DFT results

* first transition state in the aqueous cleavage of the B-N bond of B(OH)2-NHBH2 (a cluster model of boron nitride) by H3PO4, 3 further explicit waters, etchant at 1 mol/L, associative path; at this point: B-O forms: ωB97M-V/SMD//B3LYP-D4 B-N Wiberg bond order (bond to the leaving group) 0.84, intrinsic atomic orbital charge on the central B 0.87 e, intrinsic atomic orbital charge on the leaving N -0.80 e, B-O Wiberg bond order (forming bond) 0.37
* CO adsorbed on Cl-terminated Si(100)-(2×1) with one Cl per dimer atom, adsorbed without dissociation, 0.85/nm²: r2SCAN+rVV10 (remark: not checked against measurements) adsorption energy (negative if bound) -0.10 eV
* amorphous Ga-Zn mixed oxide with a molar Ga-to-Zn ratio of 5:1, O atom (neighbours Ga at 1.89 Å (which has 4 O), Ga at 1.89 Å (4 O), Ga at 1.90 Å (4 O); 2.45 Å from the defect) at an O vacancy (charge +1; the missing O was bonded to 3 Ga; nearest metals Ga at 1.8 Å, Ga at 2.0 Å, Ga at 2.3 Å, Ga at 3.2 Å and Ga at 3.7 Å): HSE06 on r2SCAN geometries (remark: not checked against measurements; a learned potential made the glass; this form is never the stable one in HSE06) isotropic ¹⁷O hyperfine coupling -81.0 MHz, principal ¹⁷O hyperfine value (smallest in size) -71.0 MHz, principal ¹⁷O hyperfine value (middle in size) -72.0 MHz, principal ¹⁷O hyperfine value (largest in size) -100 MHz
* reactant complex of the gas-phase reaction Si(CH3)2(N(CH3)2)2 + Si(OH)(CH3)(OSiH3)2 → Si(CH3)(OSiH3)2(OSi(CH3)2(N(CH3)2)) + HN(CH3)2, singlet; second reactant: a molecular model of a silanol beside a methyl; surface modeled: a low-k organosilicate: ωB97X-D3(BJ) entropy at 298 K and 1 bar relative to the separated reactants -206.3 J/(mol K), total Hirshfeld charge on the first reactant's atoms 0.15 e